MS0 run on monoclinic SrLi2GeS2Se2 [C2, No. 5], +1% biaxial strain parallel to (001) finished: calculated direct band gap = 2.282 eV